When potassium samarium thulium sulfide (K3SmTm2S6) (C2/m) is calculated with HSE06 (remark: 4f levels left out), the calculated least direct gap is 3.65 eV.